DFT results

r2SCAN0 run on Ca₄Bi₄O₈ICl₃ (space group Cm) finished: computed band gap = 5.38 eV
v2-sregTM run on MoCo₃Al₂(101) surface (space group P4/mmm), thickness t = 13.1 Å finished: computed band gap = 0.00 eV
HSE12s run on BaPdMnGa (space group Cm) finished: computed band gap = 0.00 eV
r2SCAN run on SrCaMo₂O₈ (space group I4̄) finished: computed band gap = 3.94 eV
TASK run on TaCo₂NiSi₅(112̄0) surface (space group P3m1), thickness t = 7.6 Å finished: computed band gap = 0.00 eV
HSE06 run on MnIrCoSi (space group Imm2) finished: computed band gap = 0.00 eV
HISS run on Fe3Co2Ni (space group P3m1), (11-20) surface, 7.3 Å film (remark: not the ground state) finished: computed band gap = 0.00 eV
HSE06 run on In₂Sn₅(100) surface (space group Immm), thickness t = 8.4 Å finished: computed band gap = 0.00 eV
HSE06 run on BaAg₂(112̄0) surface (space group P6/mmm), thickness t = 9.6 Å finished: computed band gap = 0.00 eV
LC-ωPBE run on Fr₄Zn₂Cd₂SbAs₃ (space group Imm2) finished: computed band gap = 3.92 eV
HSE06 run on CsKScInO₄ (space group P1̄) finished: computed band gap = 4.13 eV
HSE06 run on In₂GaP₂As (space group Cm) finished: computed band gap = 1.18 eV
HSE06 run on Ta₁₀Ge₇(101̄1) surface (space group P3̄1m), thickness t = 8.4 Å finished: computed band gap = 0.00 eV
HSE06 run on Au₂CuAgIn₄Te₈ (space group Amm2) finished: computed band gap = 0.36 eV
SG4 run on Au₆ZnCu (space group P4/mmm) finished: computed band gap = 0.00 eV
LDA+SOC run on BaGeAs, (112̄0)-oriented film, t ≈ 9 Å, outermost As atoms replaced with Al finished: computed band gap = 0.00 eV
HSE06 run on Hf4NiGe (space group I422), (100) surface, 6.5 Å film finished: computed band gap = 0.00 eV
SCAN0 run on ZnCdHg6Te8 (space group Pm) finished: computed band gap = 0.90 eV
HSE06 run on MnSb₂(001) surface (space group Pa3̄), thickness t = 6.5 Å finished: computed band gap = 0.00 eV
PBEsol run on SC16 GaAs(001) surface (space group Pa3̄), thickness t = 10.4 Å finished: computed band gap = 0.53 eV [experiment: bulk GaAs (zincblende, F-43m): band gap 1.4 eV]
r2SCAN run on ZrTi₃Nb₃, (001)-oriented film, film thickness ~15 Å, plane indexed on the ordered lattice, Ta replacing the outermost Zr atoms finished: computed band gap = 0.00 eV
HSE06 run on RbAgHgSe2 (space group C2/m), (010) surface, 6.6 Å film finished: computed band gap = 1.92 eV
HSE12s run on Ce₂CuPtIn (space group Pmc2₁) finished: computed band gap = 0.00 eV
r2SCAN+D4 run on KBa₂BiO₅ (space group Immm) finished: computed band gap = 2.06 eV
HSE12s run on C49 ZrSi₂(100) surface, thickness t = 7.3 Å finished: computed band gap = 0.00 eV [experiment: bulk ZrSi2 (Cmcm): band gap 0 eV (metallic, no gap)]
PBEsol run on AuAlS2 (space group P2/c), (110) surface, 15.7 Å film finished: computed band gap = 0.88 eV
HSE06 run on Zr₈N₂O₃(110) surface (space group C2/m), thickness t = 11.0 Å finished: computed band gap = 0.00 eV
TM run on GaAl₃P₃As (space group P3m1) finished: computed band gap = 1.57 eV
r2SCAN+SOC run on SrLaIn(101̄0) surface (space group P6₃/mmc), thickness t = 9.7 Å finished: computed band gap = 0.00 eV
HSE06 run on Hf₅C₄N (space group C2/m) finished: computed band gap = 0.00 eV
HSE12 run on CsKPb₂Br₆ (space group Amm2) finished: computed band gap = 3.91 eV
r2SCAN+SOC run on L12 TiPt₃(311) surface, thickness t = 4.7 Å finished: computed band gap = 0.00 eV